DFT results

| Crystal | System | Method | Remark | Result |
|---|---|---|---|---|
| am-HfO$_2$ with a surface OH concentration of 6.7 per nm² | C atom (in C3H7Cl2Si; bonded to 2 H and 2 C) of reacted Si(nPr)Cl3 (split into C3H7Cl2Si (on O) and Cl (on Hf)), adsorbed at a surface density of 0.84 × 10¹⁴ per cm² | HSE06 ΔSCF on r2SCAN+rVV10 geometries | not checked against measurements; one small patch, and a learned potential made the glass; other products may be lower | core-level C 1s binding-energy shift (relative to C bonded to 2 H and 2 C in gaseous Si(nPr)Cl3) -1.42 eV |
| (2×2) phase of fcc-site O on Ir(111) at 1/4 ML coverage | C atom (in CH3; bonded to 3 H, and to O of the surface) of reacted AlMe2Cl (split into CH3AlCl (on Ir and O) and CH3 (on O)), adsorbed at a surface density of 0.98 × 10¹⁴ per cm² | PBEsol ΔSCF on r2SCAN+rVV10 geometries | not checked against measurements; other products may be lower | C 1s core-electron binding energy shift (ΔCEBE) relative to C attached to 3 H and Al in an isolated (CH3)2AlCl molecule, once the adsorbate-free surface's work function is added 1.11 eV |
| adsorbate-free Co(0001) | C atom (in C6H6N; bonded to H and 2 C; one of 2 alike) of the adsorbed product of the step aniline → NHPh* + H* (aniline dissociates at a bond to H), adsorbed at a surface density of 1.19 × 10¹⁴ per cm² | PBEsol ΔSCF on r2SCAN+rVV10 geometries | not checked against measurements; the product may have lower forms | C 1s XPS chemical shift, vacuum-referenced by adding the adsorbate-free surface's work function, with respect to C bound to H and 2 C in gas-phase aniline (1.39 and 1.40 Å from its heavy neighbours) -0.19 eV |
| am-Al$_2$O$_3$ with a surface OH concentration of 7.2 per nm² | C atom (bonded to 3 H and C; 0.6 Å above the adsorbate-free surface's top heavy atom) of intact adsorbed acetylacetone (enol), adsorbed at a surface density of 0.90 × 10¹⁴ per cm² | r2SCAN ΔSCF on r2SCAN+rVV10 geometries | not checked against measurements; one small patch, and a learned potential made the glass; the surface is metastable, as it has a lower form | carbon 1s core-electron binding energy shift (ΔCEBE) relative to the C site bonded to 3 H and one C in gaseous H(acac), 1.49 Å from its non-hydrogen neighbor -0.83 eV; initial-state part of the C 1s shift (relative to C bonded to 3 H and C in gaseous Hacac, 1.49 Å from its heavy neighbour) 0.17 eV; final-state (screening) part of the C 1s shift (relative to C bonded to 3 H and C in gaseous Hacac, 1.49 Å from its heavy neighbour) -1.00 eV |
| Ru(0001) with one hcp-bound O atom per four top-layer Ru atoms (2×2 periodicity) | C atom (bonded to O and 2 C, and to Ru of the surface) of intact adsorbed hexafluoroacetylacetone (enol), adsorbed at a surface density of 0.99 × 10¹⁴ per cm² | PBEsol ΔSCF on r2SCAN+rVV10 geometries | not checked against measurements | core-level C 1s binding-energy shift (relative to C bonded to O and 2 C in gaseous Hhfac, 1.23, 1.43 and 1.54 Å from its heavy neighbours, after adding the adsorbate-free surface's work function) -3.48 eV |
| SiO$_2$/4H-SiC stack with (0001) and (000-1) interfaces (model 4) | C atom (bonded to 3 C at 1.63 to 1.64 Å and 1 Cl at 1.79 Å; bonded to the added Cl; 0.9 Å into the 4H-SiC from the interface at the Si face (0001) of 4H-SiC) at a C dangling bond (backed by three C, a C on a Si site of the top layer) with added Cl (charge 0; at the interface at the Si face (0001) of 4H-SiC) in a stack | HSE06 ΔSCF | atoms' shifts narrowly missed their lab check; one small model of the interface | C 1s binding energy shift with respect to the same atom without the defect 1.36 eV |
| bare C54-TiSi2(001) | C atom (bonded to H, 2 C and Ru, and to Ti of the surface; C-C 1.44 Å, C-Ru 2.22 Å, C-surface Ti 2.52 Å) of intact adsorbed RuCp2, coverage 0.64 per nm² | RPBE ΔSCF on r2SCAN+rVV10 geometries | not checked against measurements; the thin slab distorts; the surface is metastable, as it has a lower form; partly dissociated, with a bond stretched by over 18% | C 1s core-level shift relative to C bonded to H, 2 C and Ru in gas-phase RuCp2 (adsorbate-free surface's work function added) -1.24 eV |
| bare TiN(100) | C atom (bonded to 2 H, C and S) of intact adsorbed BuSH, coverage 0.86 per nm² | PBEsol ΔSCF on r2SCAN+rVV10 geometries | not checked against measurements; the hole is probably overscreened in this small cell | core-level C 1s binding-energy shift (relative to C bonded to 2 H, C and S in gaseous BuSH, after adding the adsorbate-free surface's work function) -2.04 eV |
| O-covered Mo(110) (0.50 ML, threefold sites, 2×1) | C atom (bonded to 3 H and O) of intact adsorbed MeOH, adsorbed at a surface density of 0.89 × 10¹⁴ per cm² | PBEsol ΔSCF on r2SCAN+rVV10 geometries | not checked against measurements | core-level C 1s binding-energy shift (relative to C bonded to 3 H and O in gaseous MeOH, after adding the adsorbate-free surface's work function) -0.74 eV |
| bare (0001) β-Si$_3$N$_4$ | C atom (bonded to H and 2 C, and to N of the surface) of intact adsorbed pyridine, adsorbed at a surface density of 0.67 × 10¹⁴ per cm² | r2SCAN ΔSCF on r2SCAN+rVV10 geometries | not checked against measurements; the surface is metastable, as it has a lower form | core-level C 1s binding-energy shift (relative to C bonded to H and 2 C in gaseous pyridine, 1.39 and 1.39 Å from its heavy neighbours) 0.53 eV; initial-state part of the C 1s shift (relative to C bonded to H and 2 C in gaseous pyridine, 1.39 and 1.39 Å from its heavy neighbours) 1.96 eV; final-state (screening) part of the C 1s shift (relative to C bonded to H and 2 C in gaseous pyridine, 1.39 and 1.39 Å from its heavy neighbours) -1.43 eV |
| 4H-SiC | C-site vacancy paired with an O-for-C substitution, 4H polytype, charge 0, on the C site with 4 Si at 1.89 Å and the C site with 4 Si at 1.88 to 1.90 Å, atom: C with 4 Si at 1.85 to 1.92 Å, 3.0 Å from the defect | PBEsol ΔSCF on r2SCAN geometries | such values missed their lab check | C 1s core-level shift relative to the same site in the perfect crystal 0.28 eV; C 1s BE shift referenced to the mean over C sites in the pristine host 0.25 eV |
| cubic diamond (C) | C self-interstitial paired with the C self-interstitial, charge 0, atom: C with 3 C at 1.29 to 1.40 Å, part of the defect | PBEsol ΔSCF on r2SCAN geometries | such values missed their lab check | C 1s core-level shift relative to the perfect crystal -2.36 eV |
| adsorbate-free W(110) | C atom (in CO; bonded to O, and to 3 W of the surface) of reacted tricarbonyl(2,3-dimethylbutadiene)ruthenium (split into C8H10O2Ru (on W) and CO (on W)), adsorbed at a surface density of 0.88 × 10¹⁴ per cm² | PBEsol ΔSCF on r2SCAN+rVV10 geometries | not checked against measurements; other products may be lower | C 1s XPS chemical shift vs. C bonded to O and Ru in the free Ru(dmbd)(CO)$_3$ molecule, corrected by adding the bare surface's work function -2.72 eV |
| α-cristobalite SiO$_2$ (101) with silanol number α$_{OH}$ = 4.9 nm⁻² (single silanols) | C atom (in CH4AlO; bonded to 3 H and Al) of the adsorbed product of the step O-AlMe2* + H2O → O-AlMe(OH)* + CH4 (earlier: AlMe3 monomer binds at O-H and loses Me as CH4), adsorbed at a surface density of 0.61 × 10¹⁴ per cm² | PBEsol ΔSCF on r2SCAN+rVV10 geometries | not checked against measurements; the product may have lower forms | ΔE$_B$(C 1s) relative to gaseous Me3Al (reference C bound to 3 H and Al) -0.34 eV |
| Si(100)-(2×1) with the dangling bond of every dimer atom saturated by one H | C atom (in CO; bonded to O, and to 2 Si of the surface) of reacted CO (inserted into a surface Si-Si bond), adsorbed at a surface density of 0.85 × 10¹⁴ per cm² | PBEsol ΔSCF on r2SCAN+rVV10 geometries | not checked against measurements; other products may be lower; less sure, as electrons probably drifted into a level that the hole pulls down | C 1s binding energy shift relative to C bonded to O in gas-phase CO -6.12 eV |
| clean (-111) face of ZrO$_2$ in the monoclinic phase | C atom (bonded to 3 H and Si; one of 3 alike) of intact adsorbed SiMe3Cl, adsorbed at a surface density of 0.75 × 10¹⁴ per cm² | PBEsol ΔSCF on r2SCAN+rVV10 geometries | not checked against measurements; at best metastable, as a reacted form is lower | C 1s core-electron binding energy shift (ΔCEBE) from the C site with 3 H and one Si as bonded neighbours in an isolated SiMe3Cl molecule -0.04 eV |
| pristine RuAl (110) facet | C atom (bonded to O and Ru, and to 2 Ru and Al of the surface; one of 3 alike) of intact adsorbed tricarbonyl(1,3-cyclohexadiene)ruthenium, adsorbed at a surface density of 1.00 × 10¹⁴ per cm² | RPBE ΔSCF on r2SCAN+rVV10 geometries | not checked against measurements | core-level C 1s binding-energy shift (relative to C bonded to O and Ru in gaseous Ru(chd)(CO)3, after adding the adsorbate-free surface's work function) -2.72 eV |
| bare NiSi(010), in the setting Pnma, whose b is the shortest axis | C atom (bonded to 3 H and Si; one of 3 alike) of intact adsorbed SiMe3(OMe), coverage 0.89 per nm² | r2SCAN ΔSCF on r2SCAN+rVV10 geometries | not checked against measurements; the thin slab distorts; the surface is metastable, as it has a lower form | core-level C 1s binding-energy shift (relative to C bonded to 3 H and Si in gaseous SiMe3(OMe), after adding the adsorbate-free surface's work function) -0.49 eV; initial-state part of the C 1s shift (relative to C bonded to 3 H and Si in gaseous SiMe3(OMe), after adding the adsorbate-free surface's work function) 1.66 eV; final-state (screening) part of the C 1s shift (relative to C bonded to 3 H and Si in gaseous SiMe3(OMe), after adding the adsorbate-free surface's work function) -2.15 eV |
| clean cubic TaN(100) in a distorted geometry | C atom (bonded to H and 2 O, and to N of the surface) of intact adsorbed HCOOH, adsorbed at a surface density of 0.65 × 10¹⁴ per cm² | RPBE ΔSCF on r2SCAN+rVV10 geometries | not checked against measurements; the thin slab distorts; the surface is metastable, as it has a lower form; the slab is probably too thin, so it may be 0.4 eV off; at best metastable, as a reacted form is lower | C 1s core-level shift relative to C bonded to H and 2 O in gas-phase HCOOH, with the work function of the adsorbate-free surface added -3.68 eV |
| AlN(10-10) with coadsorbed NH$_2$ and H, one on each first-layer Al and N atom, respectively | C atom (in CH5AlN; bonded to 3 H and Al) of the adsorbed product of the step N-AlMe2* + NH3 → N-AlMe(NH2)* + CH4 (earlier: AlMe3 monomer binds at N-H and loses Me as CH4), adsorbed at a surface density of 1.08 × 10¹⁴ per cm² | r2SCAN ΔSCF on r2SCAN+rVV10 geometries | not checked against measurements; the product may have lower forms | ΔE$_B$(C 1s) relative to gaseous Me3Al (reference C bound to 3 H and Al) -1.60 eV; initial-state contribution to the C 1s core-level shift relative to C bonded to 3 H and Al in gas-phase AlMe3 -0.33 eV; final-state (screening) part of the C 1s shift (relative to C bonded to 3 H and Al in gaseous AlMe3) -1.27 eV |
| amorphous InGaZnO4 with 6.9 OH per nm² | C atom (bonded to 3 H and Al; C-Al 1.97 Å) of intact adsorbed AlMe2Cl, coverage 0.86 per nm² | HSE06 ΔSCF on r2SCAN+rVV10 geometries | not checked against measurements; one small patch, and a learned potential made the glass; the surface is metastable, as it has a lower form; a bond of the surface opens | C 1s core-level shift with respect to C bound to 3 H and Al in gaseous dimethylaluminum chloride -1.53 eV |
| bare NiAl(110) | C atom (bonded to 3 H and Si; one of 3 alike) of intact adsorbed SiHMe3, coverage 1.08 per nm² | r2SCAN ΔSCF on r2SCAN+rVV10 geometries | not checked against measurements; the hole is probably overscreened in this small cell | core-level C 1s binding-energy shift (relative to C bonded to 3 H and Si in gaseous SiHMe3, after adding the adsorbate-free surface's work function) -0.65 eV; final-state (screening) part of the C 1s shift (relative to C bonded to 3 H and Si in gaseous SiHMe3, after adding the adsorbate-free surface's work function) -1.74 eV |
| adsorbate-free Rh(111) | C atom (bonded to 3 F and C) of intact adsorbed CF3COOH, adsorbed at a surface density of 1.01 × 10¹⁴ per cm² | r2SCAN ΔSCF on r2SCAN+rVV10 geometries | not checked against measurements | C 1s binding energy shift with respect to C bound to 3 F and another C in gaseous CF$_3$COOH (adsorbate-free surface's work function added) -2.96 eV; initial-state contribution to the C 1s core-level shift relative to C bonded to 3 F and C in gas-phase CF$_3$COOH (work function of the adsorbate-free surface added) -0.43 eV; final-state term of the C 1s CLS (ref. C bound to 3 F and C in CF$_3$COOH gas, adsorbate-free surface WF added) -2.53 eV |